Calculations on a Pb(Ge) center in GeIrTi (space group P-62c) (1-in-12 replacement) with r2SCAN+SOC (remark: doubtful: it includes the strain energy of another functional's geometry) yield an energy of substitution of 1.67 eV. Calculations on the (001) BaS3Te surface (space group Pnma) (22.0 Å thin film) with hybrid DFT (HSE06) yield a mean NN distance of 2.534 Å, a slab thickness between the outermost nuclei of 20.93 Å and a minimum atomic pair distance r_min of 2.341 Å. Calculations on a Si(C) center in CHf2Mg (space group R-3m) (1-in-13 replacement) with r2SCAN+SOC yield an average DOS within approximately ±0.4 eV of the Fermi level of 0.440 states/eV per atom. Calculations on AsBeMgP3Si2 (space group P1) with DFT (LDA) (remark: doubtful: it includes the strain energy of another functional's geometry) yield an enthalpy of mixing ΔH_mix from the I-4 end members MgBeSi2As4 and MgBeSi2P4 of 2.563 meV per atom. Calculations on AgAu2Pd7Sn2 (space group Cm) with hybrid DFT (HSE06) yield a formation energy per atom of -0.39 eV/atom. With MACE-MPA-0 (machine-learned potential), we obtain for MoTaW4 (space group P2_1/m) a formation energy per atom of -0.08 eV/atom. With DFT (r2SCAN), we obtain for Ni5Ru3Si12 (space group C222) a formation energy per atom of -0.22 eV/atom. With HISS, we obtain for the (11-20) CoNi2Pt2Si4 surface (space group P3m1) (7.8 Å thin film) (remark: doubtful: it includes the strain energy of another functional's geometry) an E_surf of 1.69 J/m².